Calculated properties

Calculations on Ca₂₄CuMg₇O₃₂ in Fmmm with r2SCAN0 yield an average volume per atom of 12.6 Å^3/atom. Calculations on Ba₂Y₂O₅ in C2/m with r²SCAN yield a ΔH_f of -3.35 eV/atom. Calculations on K2TiSi3O9 in R3 with r²SCAN yield a ΔH_f of -2.96 eV/atom. When K2TiSi3O9 (wadeite, P63/m) is measured, the formation enthalpy is -4395.1 kJ/mol (298 K, drop-solution calorimetry). Calculations on ZrCoP in Pnma with r²SCAN yield an elongation of the Wulff shape of 1.03, a flatness of the minimum-surface-energy crystal shape of 1.07, a dominant facet family's share of the equilibrium crystal shape (ECS) area of 30.9 %, an area-weighted mean surface energy from the Wulff construction of 2.07 J m⁻², an energy of formation of a 5 nm nanocrystal of -0.914 eV/atom and a sphericity of the Wulff shape of 0.94.